DFT results

| crystal | case | theory | remark | result |
|---|---|---|---|---|
| isolated system of one neutral sodium atom and one neutral argon atom | b = 0 trajectory on the lowest electronic state found, as a function of relative translational energy | scalar-relativistic LDA | not checked against measurements | closest-approach distance at 1 eV 2.061 Å; closest-approach distance at 3 eV 1.790 Å; closest-approach distance at 10 eV 1.489 Å; closest-approach distance at 30 eV 1.190 Å; closest-approach distance at 100 eV 0.835 Å; closest-approach distance at 300 eV 0.602 Å |
| reaction H2O + Y(OH)2(OYCl2(H2O))(H2O) → YCl2(OH)(H2O) + Y(OH)3(H2O) in water | in pure water, 1 M undissociated molecules, continuum solvation only | PBE0-D3(BJ)/SMD//B3LYP-D4 | checked against only a few measurements | free-energy change ΔG from reactants to products at 25 °C 45.9 kJ mol⁻¹ |
| aqueous conversion of [Cd(NO3)(H2O)5]⁺ (distorted pentagonal bipyramidal, singlet, ligand bound by 2 O) to [Cd(NO3)(H2O)5]⁺ (octahedral, singlet, ligand bound by 1 O) | ligand, in any protonation state: nitrate | r2SCAN-D4/SMD//B3LYP-D4 with no outer waters | not checked against measurements | standard-state Gibbs free energy change (25 °C) 8.3 kJ mol⁻¹ |
| InGaZnO4 in the amorphous phase | O atom (bonded to 1 In and 2 Ga; 2.89 Å from the defect) at interstitial H (charge -1; as a hydroxyl; nearest metals Ga at 2.5 Å, Ga at 2.7 Å, In at 2.8 Å, Ga at 3.2 Å and Zn at 3.2 Å) | r2SCAN | not checked against measurements; a learned potential made the glass; it may ionize in a larger cell; metals trap two of the electrons, and in HSE06 such forms are almost never as stable as charge +1; includes a lasting rearrangement of the glass; without the cell's charged background, about 0.2 eV higher per unit of positive charge; with the core hole its sign may differ | initial-state oxygen 1s core-electron binding energy minus its mean value in the film without defects 0.34 eV; defect-induced initial-state shift in the O 1s binding energy of the same atom 0.04 eV |